Computed values

| crystal | symmetry | case | functional | result | expt. |
|---|---|---|---|---|---|
| rutile SnO$_{2}$(001) surface | - | film thickness 6.5 Å | HSEsol | EA 6.05 eV | SnO2 (P42/mnm): electron affinity = 4.8 eV |
| high-temperature BaGeO$_{3}$(001) surface | - | film thickness 12.8 Å | DFT (PBEsol) | EA 1.81 eV | - |
| orthorhombic Ni$_{2}$InSb(100) surface | #31 | film thickness 5.7 Å | PET-OMat-S (machine-learned potential) | surface energy σ 1.05 J m-2 | - |
| rock-salt ZnO(001) surface | #225 | film thickness 6.5 Å | DFT (PBE) | valence band maximum below the vacuum level 5.15 eV | ZnO (P63mc): ionisation energy = 7.3 eV (n-type, depends on adsorbed gases) |
| orthorhombic ordered Ge$_{0.25}$Si$_{0.75}$(001) surface | #63 | hydrogen-terminated film, 5.9 Å thick | DFT (PBE) | slab thickness between the outermost non-H nuclei 3.989 angstrom; smallest separation between two non-hydrogen atoms 2.359 angstrom | - |
| triclinic ordered Cd$_{0.5}$Zn$_{0.5}$S$_{0.2}$Te$_{0.8}$ | #1 | aluminum-on-zinc substitution (Al$_\text{Zn}$) (site 1 of 5), substitution level 1/10 | DFT (PBEsol) | lattice constant a 4.349 angstrom; unit-cell parameter b 7.576 angstrom; c 17.97 angstrom; average nearest-neighbor distance at the 4-coordinate dopant site 2.677 angstrom; per-atom volume change ΔV/V$_{0}$ 1.045 % | - |
| hexagonal CaCuP | #194 | neutral calcium vacancy defect (Vac$_\text{Ca}$), 24-atom simulation cell | r2SCAN meta-GGA | density of states N(E) averaged over approximately E$_{F}$ ± 0.4 eV 0.201 states/eV per atom | - |
| orthorhombic ordered GaAs$_{0.5}$Sb$_{0.5}$ | #26 | - | DFT (PBE) | cell volume per atom 26.8 Å³ per atom | - |